crystal, symmetry, case, method, remark, result
sixth transition state in the aqueous cleavage of the Si-N bond of Si(NHSiH3)(NH2)2-NHSiH3 (a cluster model of silicon nitride) by water (helped by H3PO4), -, "3 further explicit waters, etchant at 1 mol/L, associative path; at this point: Si-N breaks", B3LYP-D4/C-PCM, -, Si(central)–N(leaving) bond length 2.509 Å; imaginary-mode frequency νi (magnitude) 153 cm^-1
isolated Li⁰–Ca⁰ atom pair, -, "pair energy minus the sum of the isolated-atom energies, lowest state found", scalar-relativistic MP2, not checked against measurements, interaction potential at an internuclear distance of 0.3 Å 673.3 eV; interaction potential at an internuclear distance of 0.35 Å 471.7 eV; interaction potential at an internuclear distance of 0.4 Å 339.2 eV; interaction potential at an internuclear distance of 0.45 Å 250.8 eV; interaction potential at an internuclear distance of 0.5 Å 190.7 eV; interaction potential at an internuclear distance of 0.6 Å 119.6 eV
isolated Ge⁰–Cd⁰ atom pair, -, "energies in the center-of-mass system, collision at zero impact parameter, lowest state found", scalar-relativistic Hartree-Fock, not checked against measurements, turning-point distance for a collision energy of 1 eV 2.176 Å; turning-point distance for a collision energy of 3 eV 1.963 Å; turning-point distance for a collision energy of 10 eV 1.675 Å; turning-point distance for a collision energy of 30 eV 1.401 Å; turning-point distance for a collision energy of 100 eV 1.124 Å; turning-point distance for a collision energy of 300 eV 0.889 Å
gaseous BCl2OOH, -, -, ωB97X-D3(BJ), -, dipole moment μ 1.96 D
amorphous In-Ga-Zn oxide (In:Ga:Zn = 4:1:1), -, "O atom (bonded to 3 In and 1 Ga; 2.97 Å from the defect) at an O vacancy holding two H (charge +2; as one H on metal and a hydroxyl; the missing O was bonded to 2 In, 1 Ga and 1 Zn; nearest metals In at 1.6 Å, Ga at 2.4 Å, In at 2.5 Å, Zn at 2.8 Å and In at 3.7 Å)", DFT-r2SCAN, "not checked against measurements; a learned potential made the glass; without the cell's charged background, about 0.2 eV higher per unit of positive charge; with the core hole its sign may differ", initial-state oxygen 1s core-electron binding energy minus its mean value in the film without defects -0.04 eV; initial-state O 1s core-level binding energy shift relative to the same atom in the defect-free structure 0.07 eV
a 6-atom Ir cluster on bare RuO2(110), -, "lowest form found, unreacted with the surface", RPBE, the same calculation in r2SCAN+rVV10 missed its lab check; rests on an intact structure that is metastable against reacting with the surface; the slab's magnetism may be an artefact, energy released per atom when isolated adatoms aggregate into the cluster (positive if exothermic) 1.40 eV; energy cost of splitting off one atom as an isolated adatom 1.62 eV; reaction energy for dissociation into adsorbed fragments of 4 and 2 atoms 3.05 eV
cubic SrTiO3, -, nickel at the strontium position (Ni_Sr), DFT-r2SCAN, -, "dNN(Ni–O) at q = +2 1.79 Å; Δr(Ni) from the lattice site, q = +2 1.14 Å; dNN(Ni–O) at q = +1 1.93 Å; Δr(Ni) from the lattice site, q = +1 1.07 Å; dNN(Ni–O) at q = -1 2.00 Å; Δr(Ni) from the lattice site, q = -1 1.46 Å"
fluorine incorporated in place of oxygen in the amorphous Ga2O3 network, -, "in place of an O atom that had three Ga nearest neighbors at 1.90, 1.90 and 1.98 Å", DD-PBE0, a learned potential made the glass; not checked against measurements; one site in one model, "ΔE_rxn of O vacancy filling (½F2 reference, charge 0 → +1, EF = EC, negative when favored) -3.31 eV; ΔE_rxn of O vacancy filling (½F2 reference, charge +2 → +1, EF = EC, negative when favored) -5.63 eV"
dissociation of gaseous AcOH into CH3CO and OH, -, parent molecule: acetic acid, r²SCAN-D4//ωB97X-D3(BJ), not checked against measurements, dissociation energy at 0 K 4.53 eV
bare Mo(110) slab, -, "2,2,6,6-tetramethyl-3,5-heptanedione (enol) adsorbed, 1.54 nm² surface unit cell", optB88-vdW//r²SCAN+rVV10, not checked against measurements, "molecular E_ads, negative for exothermic adsorption -2.73 eV"
gaseous InMe2(NEtMe)⁺, -, "doublet, cation of: (ethylmethylamido)dimethylindium", ωB97X-D3(BJ), -, charge on the In atom from Hirshfeld population analysis (HPA) 0.71 e; Hirshfeld partial charge on each Me ligand -0.07 e; net Hirshfeld charge on the ethylmethylamide ligand 0.42 e; spin population (Hirshfeld) of the indium atom 0.01; Hirshfeld spin on each CH₃ ligand 0.01; spin population on the NMeEt fragment from Hirshfeld analysis 0.97
beta-Si3N4 (0001) (clean surface), -, "surface Si atom (bonded to 3 N, and to Cl of the adsorbate; 0.3 Å below the adsorbate-free surface's top heavy atom) beside intact adsorbed HCl, adsorbed at an areal density of 0.67/nm²", r²SCAN+rVV10, "the surface is metastable, as it has a lower form; at best metastable, as a reacted form is lower", shortest Si-N bond distance 1.61 Å; longest Si–N bond length 1.78 Å; Si–Cl bond length to the adsorbate 2.35 Å
Be-doped wurtzite ZnO with Be on 8.33% of cation sites, -, "stress-free, Zn44Be4O48 SQS supercell, one configuration, monodomain", DFT-r2SCAN, not checked against measurements, stiffness tensor element c11 219 GPa; stiffness tensor element c12 128 GPa; stiffness tensor element c13 113 GPa; stiffness tensor element c33 232 GPa; stiffness tensor element c44 43 GPa
gaseous TaMe3, -, name: trimethyltantalum, ωB97M-V//ωB97X-D3(BJ), a ground state's spin is unsure; spin-contaminated, energy of the relaxed cation relative to the cation at the neutral geometry -0.27 eV; energy change of the anion on relaxation from the neutral geometry -0.18 eV
amorphous SiO2 surface with 4.1 OH groups per nm², -, "band of the antisymmetric deformation of CH3 bonded to Si (4 modes per cell) at the reacting site after the step O-H* + SiMe3(NMe2) → O-SiMe2(NMe2)* + CH4, 1.5 nm² supercell", r²SCAN+rVV10, "such values missed their lab check in r2SCAN+rVV10; one small patch, and a learned potential made the glass; noisy force constants; the product may have lower forms", harmonic frequency ω of the band's lowest-frequency mode 1432 cm^-1; position of the band's highest-lying mode in the harmonic approximation 1451 cm^-1; harmonic frequency ω seen with the IR field perpendicular to the surface plane 1448 cm^-1; ω_harm (E ∥ surface) 1442 cm^-1
amorphous HfSiO4, -, "reaction Si-O + H2O → Si-OH + H-O of one molecule with one Si-O bond, at one 1.65 Å bond picked for a low transition state, with the attacked Si bonded to 4 O, and the leaving O to 1 Si and 2 Hf at angles of 102° and 127° to the bond, before the molecule comes", r²SCAN+rVV10, a learned potential made the glass, partial charge of the attacked silicon from Bader analysis 3.24 e; q_Bader(leaving O) -1.50 e
BBr3 on the bare copper (111) surface, -, "coverage 1.14 per nm², reacted: split into BBr2 (on Cu) and Br (on Cu), 1 B-Br bond opened", vdW-DF2, the same calculation in r2SCAN+rVV10 missed its lab check; other products may be lower, "reactive chemisorption energy, gas-phase reference (negative = exothermic) -0.60 eV"
gaseous RuOBr4, -, name: tetrabromooxoruthenium, ωB97M-V without VV10//ωB97X-D3(BJ), not checked against measurements, average static electronic dipole polarizability 20.1 Å³
gas-phase DI channel e⁻ + GeOCl → 2e⁻ + GeO⁺ + Cl, -, -, r²SCAN-D4//ωB97X-D3(BJ), not checked against measurements, reaction threshold energy from thermochemistry at 0 K 12.58 eV
ZrN, "Fm-3m, No. 225", "freestanding 1.72-nm-thick (111)-oriented thin film, 13-atomic-layer slab, Zr termination on both surfaces, 300 K, current ∥ [1-21]", PBEsol on rescaled r²SCAN geometries, not checked against measurements; functionals differ widely on its moments; another spin state competes, ballistic electrical conductance per unit width with a rigid -0.2 eV shift of the Fermi level 15.7 G₀/nm; ballistic electrical conductance per unit width with a rigid -0.1 eV shift of the Fermi level 16.6 G₀/nm; ballistic electrical conductance per unit width with a rigid +0.1 eV shift of the Fermi level 17.6 G₀/nm; ballistic electrical conductance per unit width with a rigid +0.2 eV shift of the Fermi level 16.3 G₀/nm
a free-standing (100) film of 8 cation layers cut from tetragonal (P42/nmc) Hf0.5Zr0.5O2, -, "indexed on a 3.6 × 3.6 × 5.2 Å cell, Hf and Zr in alternate planes, with 1 × (O replaced by 2 F) on each face per 37 Å² cell", PBEsol on r²SCAN+rVV10 geometries, not checked against measurements, E(parent bulk) − E(monoclinic P21/c bulk) 106.7 meV per cation
surface reaction CoCl2(ads) + SiCl3(ads) → CoCl(ads) + SiCl4(ads) on Co/Si-terminated CoSi(100), -, -, harmonic transition-state theory on RPBE//rev-vdW-DF2, a lower minimum than the products' lies just after the saddle, "lg(k_rev/s⁻¹) at 300 °C, site-normalised, unit coverages 12.1"
gas-phase dissociation SiH2(iBu) → SiH2 + iBu, -, -, CCSD(T)//ωB97X-D3(BJ), not checked against measurements, dissociation energy at 0 K 2.62 eV
"polar orthorhombic (space group No. 29) HfO2 with Zr on 50% of cation sites, the dopants arranged to fill adjacent cation planes normal to c in turn", -, "cell and ions relaxed to zero stress, Hf16Zr16O64 cell, single-domain state, 1 along the long axis, 3 along P measured from the fluorite phase", DFT-HSE06, not checked against measurements, stiffness tensor element c11 370 GPa; stiffness tensor element c22 415 GPa; stiffness tensor element c33 407 GPa; stiffness tensor element c23 133 GPa; stiffness tensor element c13 105 GPa; stiffness tensor element c12 141 GPa
gaseous AsF5⁻, -, "doublet, anion of: arsenic pentafluoride", ωB97X-D3(BJ), -, charge on the As atom from Hirshfeld population analysis (HPA) 0.41 e; lowest F Hirshfeld atomic charge -0.29 e; most positive stockholder (Hirshfeld) charge of any F atom -0.24 e; spin population (Hirshfeld) of the arsenic atom 0.51; minimum F atomic spin population (Hirshfeld) 0.00; maximum Hirshfeld Nα − Nβ on one F atom 0.12
MoP, "P-6m2, No. 187", "freestanding 1.11-nm-thick (0001)-oriented thin film, 7-atomic-layer slab, Mo termination on both surfaces, ordered H overlayer adsorbed on the upper one at a coverage of 5.5 atoms/nm², 300 K, current ∥ [1-100]", PBEsol + non-self-consistent spin-orbit coupling on rescaled r²SCAN geometries, not checked against measurements, "ballistic-limit G/W 9.07 G₀/nm; ballistic conductance normalised to cross-sectional area 0.635 ×10¹⁵ S/m²; ballistic conductance per unit area normalised by its bulk value 1.03; conductivity ratio σ/σ_bulk assuming equal, constant relaxation times 0.467; ballistic conductance ratio G/G_clean (same crystallographic direction) 0.927"
N on O's site in amorphous In-Ga-Zn oxide (In:Ga:Zn = 2:1:2), -, "at an O site originally bonded to Ga at 1.82 Å, In at 2.17 Å, In at 2.27 Å, In at 2.31 Å, Fermi level at the conduction band minimum, against ½N2 and ½O2", DD-PBE0, "a learned potential made the glass; not checked against measurements, and a related check on crystals missed; one site in one model", E_f (q = +1) 6.10 eV; E_f (q = -1) 3.12 eV
sphalerite-type Ga0.75Sc0.25N with Y occupying 8.33% of the cation sublattice, -, "unstressed, disorder represented by a single Ga32Sc12Y4N48 quasirandom cell", r²SCAN+rVV10, the same calculation in HSE06 missed its lab check, computed bandgap (counting any defect levels) 2.6 eV
clean (11-20) face of GaN, -, "reaction GaCl(g) → GaCl* (adsorption of a growth species), surface cell area 1.14 nm²", ωB97M-V//r²SCAN+rVV10, not checked against measurements, adsorbate binding energy Eb (negative if bound) -1.91 eV
ZrO2, "Pca2_1, No. 29", cobalt interstitial (Co_i), DFT-r2SCAN, a lower state may be missing, "on-site magnetic moment of Co in the +1 charge state, integrated over the PAW sphere 1.81 Bohr magnetons; on-site magnetic moment of Co in the 0 charge state, integrated over the PAW sphere 1.30 Bohr magnetons"
bare (100) face of W, -, "one impact of a neutral 8 eV He atom, incident along the normal, on a line that passes 0.35 Å from W 1.5 Å below the top and 1.87 Å from W 3.1 Å below the top, slab at 0 K, depths below the host's highest atom, negative above it", r²SCAN molecular dynamics, "one trajectory, not a mean", ΔPE at 88.5 fs 0.62 eV
reaction Al(CH3CH(CH2)CH3)2(CH2CHCH2)* → Al(CH3CH(CH2)CH3)(CH2CHCH2)* + CH3CH(CH2)CH3* on Al/Rh-terminated RhAl(110), -, -, RPBE//rev-vdW-DF2, a bond is so stretched that an adsorbate may be little more than its pieces; no saddle was found on the path, E_max(proposed path) − E(adsorbed reactant) 0.35 eV